Crystal  System  Theory  Remark  Bond length O-Si [Å]  Bond length O-B (to the adsorbate) [Å]
α-cristobalite SiO2(101) with 4.9 single silanols per nm²  surface O atom (bonded to Si, and to B of the adsorbate; 0.3 Å below the adsorbate-free surface's top heavy atom) beside the adsorbed product of the step B-O-H* + HfCl4 → B-O-HfCl3* + HCl (earlier: BCl3 binds at O-H and loses Cl as HCl, then H2O replaces the grafted group's Cl with OH, releasing HCl (twice)), coverage 0.61 per nm²  r2SCAN+rVV10  the product may have lower forms  1.62  1.35